- Fe5Si (Cmmm): r2SCAN meta-GGA states at the Fermi level per eV per atom of its element (Fe 3d) 0.61, states at the Fermi level per eV per atom of its element (Si 3p) 0.24
- trigonal K3Ag2SnCl9 (P-3m1, no. 164): r²SCAN+rVV10 states at the Fermi level per eV per atom of its element (Ag 4d) 0.094, states at the Fermi level per eV per atom of its element (Sn 5s) 0.013, states at the Fermi level per eV per atom of its element (Sn 5p) 0.002, states at the Fermi level per eV per atom of its element (Cl 3p) 0.027
- ScPd5Au2 (Pbam): r2SCAN meta-GGA states at the Fermi level per eV per atom of its element (Sc 3d) 0.19, states at the Fermi level per eV per atom of its element (Pd 4d) 0.22, states at the Fermi level per eV per atom of its element (Au 5d) 0.063
- hexagonal ScZrTi (P-6m2, no. 187): r2SCAN meta-GGA states at the Fermi level per eV per atom of its element (Sc 3d) 0.63, states at the Fermi level per eV per atom of its element (Zr 4d) 0.73, states at the Fermi level per eV per atom of its element (Ti 3d) 1.05
- monoclinic Co3Rh2 (C2/m, no. 12): r2SCAN meta-GGA states at the Fermi level per eV per atom of its element (Co 3d) 0.83, states at the Fermi level per eV per atom of its element (Rh 4d) 0.67
- LaNi2Rh (R-3m): r2SCAN meta-GGA states at the Fermi level per eV per atom of its element (La 5d) 0.33, states at the Fermi level per eV per atom of its element (La 4f) 0.047, states at the Fermi level per eV per atom of its element (Ni 3d) 0.61, states at the Fermi level per eV per atom of its element (Rh 4d) 0.78
- BaPdScSe3 (P21/m): r²SCAN+rVV10 states at the Fermi level per eV per atom of its element (Ba 5d) 0.093, states at the Fermi level per eV per atom of its element (Pd 4d) 1.08, states at the Fermi level per eV per atom of its element (Sc 3d) 0.14, states at the Fermi level per eV per atom of its element (Se 4p) 0.40
- Sr16Cu8O16(BO3)(CO3)7 (P1): r2SCAN meta-GGA states at the Fermi level per eV per atom of its element (Sr 4d) 0.001, states at the Fermi level per eV per atom of its element (Cu 3d) 0.20, states at the Fermi level per eV per atom of its element (B 2p) 0.00, states at the Fermi level per eV per atom of its element (C 2p) 0.00, states at the Fermi level per eV per atom of its element (O 2p) 0.057
- YCo9Si4 (I4/mcm): r2SCAN meta-GGA states at the Fermi level per eV per atom of its element (Y 4d) 0.37, states at the Fermi level per eV per atom of its element (Co 3d) 0.32, states at the Fermi level per eV per atom of its element (Si 3p) 0.21
- Sr2Pd6As (C2/m): r2SCAN meta-GGA states at the Fermi level per eV per atom of its element (Sr 4d) 0.28, states at the Fermi level per eV per atom of its element (Pd 4d) 0.36, states at the Fermi level per eV per atom of its element (As 4s) 0.081, states at the Fermi level per eV per atom of its element (As 4p) 0.83
- rhombohedral RhPt2Cu (R-3m, no. 166): r2SCAN meta-GGA states at the Fermi level per eV per atom of its element (Rh 4d) 1.82, states at the Fermi level per eV per atom of its element (Pt 5d) 0.99, states at the Fermi level per eV per atom of its element (Cu 3d) 0.28
- tetragonal Hf2Rh2Au (P4/mbm, no. 127): r2SCAN meta-GGA states at the Fermi level per eV per atom of its element (Hf 5d) 0.90, states at the Fermi level per eV per atom of its element (Rh 4d) 0.34, states at the Fermi level per eV per atom of its element (Au 5d) 0.063
- orthorhombic ScGa2 (Cmmm, no. 65): r2SCAN meta-GGA states at the Fermi level per eV per atom of its element (Sc 3d) 0.62, states at the Fermi level per eV per atom of its element (Ga 4s) 0.050, states at the Fermi level per eV per atom of its element (Ga 4p) 0.22
- rhombohedral Zn2InAl (R-3m, no. 166): r2SCAN meta-GGA states at the Fermi level per eV per atom of its element (Zn 3d) 0.009, states at the Fermi level per eV per atom of its element (In 5s) 0.10, states at the Fermi level per eV per atom of its element (In 5p) 0.26, states at the Fermi level per eV per atom of its element (Al 3p) 0.28
- hexagonal TiCoSi (P-62m, no. 189): r2SCAN meta-GGA states at the Fermi level per eV per atom of its element (Ti 3d) 0.46, states at the Fermi level per eV per atom of its element (Co 3d) 0.21, states at the Fermi level per eV per atom of its element (Si 3p) 0.11
- orthorhombic Y4Ni3Al (Pmm2, no. 25): r2SCAN meta-GGA states at the Fermi level per eV per atom of its element (Y 4d) 0.72, states at the Fermi level per eV per atom of its element (Ni 3d) 0.30, states at the Fermi level per eV per atom of its element (Al 3p) 0.57
- La4CoSnSb (Cmcm): r2SCAN meta-GGA states at the Fermi level per eV per atom of its element (La 5d) 0.55, states at the Fermi level per eV per atom of its element (La 4f) 0.076, states at the Fermi level per eV per atom of its element (Co 3d) 0.24, states at the Fermi level per eV per atom of its element (Sn 5s) 0.006, states at the Fermi level per eV per atom of its element (Sn 5p) 0.14, states at the Fermi level per eV per atom of its element (Sb 5s) 0.005
- monoclinic Ag3Au7Sn2 (P2/m, no. 10): r2SCAN meta-GGA states at the Fermi level per eV per atom of its element (Ag 4d) 0.050, states at the Fermi level per eV per atom of its element (Au 5d) 0.10, states at the Fermi level per eV per atom of its element (Sn 5s) 0.10, states at the Fermi level per eV per atom of its element (Sn 5p) 0.57
- tetragonal CaRhSn (P4/nmm, no. 129): r2SCAN meta-GGA states at the Fermi level per eV per atom of its element (Ca 3d) 0.46, states at the Fermi level per eV per atom of its element (Rh 4d) 0.60, states at the Fermi level per eV per atom of its element (Sn 5s) 0.019, states at the Fermi level per eV per atom of its element (Sn 5p) 0.51
- monoclinic FeIr3 (C2/m, no. 12): r2SCAN meta-GGA states at the Fermi level per eV per atom of its element (Fe 3d) 0.60, states at the Fermi level per eV per atom of its element (Ir 5d) 0.60
- orthorhombic Ca3IrAg2 (Cmmm, no. 65): r2SCAN meta-GGA states at the Fermi level per eV per atom of its element (Ca 3d) 0.26, states at the Fermi level per eV per atom of its element (Ir 5d) 0.31, states at the Fermi level per eV per atom of its element (Ag 4d) 0.020
- PbEuBr4 (R-3m): r²SCAN+rVV10 states at the Fermi level per eV per atom of its element (Pb 6s) 0.00, states at the Fermi level per eV per atom of its element (Pb 6p) 0.018, states at the Fermi level per eV per atom of its element (Eu 5d) 0.002, states at the Fermi level per eV per atom of its element (Eu 4f) 0.66, states at the Fermi level per eV per atom of its element (Br 4p) 0.003
- monoclinic TlCuAsSe3 (P21/m, no. 11): r²SCAN+rVV10 states at the Fermi level per eV per atom of its element (Tl 6s) 0.099, states at the Fermi level per eV per atom of its element (Tl 6p) 0.062, states at the Fermi level per eV per atom of its element (Cu 3d) 0.44, states at the Fermi level per eV per atom of its element (As 4s) 0.17, states at the Fermi level per eV per atom of its element (As 4p) 0.045, states at the Fermi level per eV per atom of its element (Se 4p) 0.51
- Y8AgIn3 (P63mc): r2SCAN meta-GGA states at the Fermi level per eV per atom of its element (Y 4d) 0.95, states at the Fermi level per eV per atom of its element (Ag 4d) 0.12, states at the Fermi level per eV per atom of its element (In 5s) 0.016, states at the Fermi level per eV per atom of its element (In 5p) 0.24
- monoclinic TlAc4I5 (C2/m, no. 12): r²SCAN+rVV10 states at the Fermi level per eV per atom of its element (Tl 6s) 0.002, states at the Fermi level per eV per atom of its element (Tl 6p) 0.14, states at the Fermi level per eV per atom of its element (Ac 6d) 1.03, states at the Fermi level per eV per atom of its element (Ac 5f) 0.072, states at the Fermi level per eV per atom of its element (I 5p) 0.057
- tetragonal Hf2GaSb3 (P-4m2, no. 115): r2SCAN meta-GGA states at the Fermi level per eV per atom of its element (Hf 5d) 0.51, states at the Fermi level per eV per atom of its element (Ga 4s) 0.050, states at the Fermi level per eV per atom of its element (Ga 4p) 0.23, states at the Fermi level per eV per atom of its element (Sb 5s) 0.015, states at the Fermi level per eV per atom of its element (Sb 5p) 0.19
- tetragonal RaCe2Mn2O7 (I4/mmm, no. 139): r²SCAN+U states at the Fermi level per eV per atom of its element (Ra 6d) 0.006, states at the Fermi level per eV per atom of its element (Ce 5d) 0.025, states at the Fermi level per eV per atom of its element (Ce 4f) 1.02, states at the Fermi level per eV per atom of its element (Mn 3d) 0.25, states at the Fermi level per eV per atom of its element (O 2p) 0.083
- monoclinic MgPdAu4 (C2/m, no. 12): r2SCAN meta-GGA states at the Fermi level per eV per atom of its element (Pd 4d) 0.29, states at the Fermi level per eV per atom of its element (Au 5d) 0.075
- cubic Li2PdIn (F-43m, no. 216): r2SCAN meta-GGA states at the Fermi level per eV per atom of its element (Pd 4d) 0.24, states at the Fermi level per eV per atom of its element (In 5s) 0.072, states at the Fermi level per eV per atom of its element (In 5p) 0.86
- triclinic Cu2Au13 (P-1, no. 2): r2SCAN meta-GGA states at the Fermi level per eV per atom of its element (Cu 3d) 0.10, states at the Fermi level per eV per atom of its element (Au 5d) 0.082
- monoclinic La4GeTe2Se (P2/m, no. 10): r²SCAN+rVV10 states at the Fermi level per eV per atom of its element (Se 4p) 0.041
- orthorhombic Mo12NiSi3 (Pmmm, no. 47): r2SCAN meta-GGA states at the Fermi level per eV per atom of its element (Mo 4d) 0.47, states at the Fermi level per eV per atom of its element (Ni 3d) 0.78, states at the Fermi level per eV per atom of its element (Si 3p) 0.11